Computed values

* gaseous W(CO)5(thf), name: pentacarbonyl(tetrahydrofuran)tungsten: ωB97M-V//ωB97X-D3(BJ) C(2p) character of the attached electron's orbital after anion fragmentation 45 %, O(2p) character of the attached electron's orbital after anion fragmentation 20 %, W(5d) character of the attached electron's orbital after anion fragmentation 20 %, contribution from outside the free atoms' occupied shells to the added electron's orbital in the fragmented anion 8 %, r_rms of the excess-electron orbital (fragmented anion) 2.2 angstrom